Computed values

Q: What does PBEsol give for a (010)-oriented surface of VCa2O4 in Pbam (9.2 Å thick film)?
A: The EA is 1.91 eV.

Task: estimate the r2SCAN result for an ultrathin sheet of Sn2ZrSe6.
Answer: EA 5.81 eV

Q: What does r2SCAN give for a (11-20)-oriented surface of RhMgRbCl6 in P312 (6.2 Å thick film)?
A: The EA is 5.91 eV.

Q: What does HSE06+D3 give for an ultrathin sheet of AsSeCl in P2_1/m (1L)?
A: The EA is 4.66 eV.

Task: estimate the PBEsol result for a (100)-oriented surface of AuCuRb2Cl2Br4 in I4/mmm (14.8 Å thick film).
Answer: EA 5.24 eV

Task: estimate the MS-PBEl result for a (11-20)-oriented surface of NiPt2Ti3Si3 in P3m1 (8.1 Å thick film).
Answer: EA 3.89 eV

Task: estimate the r2SCAN result for a (110)-oriented surface of La2PAs in P4/mmm (9.1 Å thick film).
Answer: EA 3.65 eV

Task: estimate the PBEsol+D3 result for an ultrathin sheet of Ga5InTeSe5 in Cm (2 layers thick) (remark: doubtful).
Answer: EA 3.91 eV

Q: What does HISS give for a neutral vacancy on the S sublattice (next to 3 Mn) in a sheet of Mn2TiS6 (cell size N_atoms = 27) (remark: doubtful)?
A: The EA is 6.11 eV.

Task: estimate the HSE03 result for a (11-20)-oriented surface of Ga3InN2As2 in P3m1 (9.1 Å thick film).
Answer: EA 4.32 eV

Q: What does r2SCAN+rVV10 give for a (110)-oriented surface of AgScCs2F6 in Fm-3m (6.3 Å thick film)?
A: The EA is 2.96 eV.

Task: estimate the N12 result for the (110) surface of Na4GaI5 in C2/m (8.6 Å film).
Answer: EA 2.05 eV

Task: estimate the HSE06 result for a (110)-oriented surface of ZnHgSe2 in I-42d (6.3 Å thick film).
Answer: EA 4.00 eV

Q: What does BEEF-vdW give for a (010)-oriented surface of CdCu2GeSSe3 in Cm (4.0 Å thick film)?
A: The EA is 4.08 eV.

Q: What does HLE16 give for a (010)-oriented surface of Si in P2_1/m (H-terminated 7.7 Å slab)?
A: The EA is 3.94 eV.

Q: What does SOGGA give for a (010)-oriented surface of Ge2Si5C in Cm (9.2 Å thick film)?
A: The EA is 4.59 eV.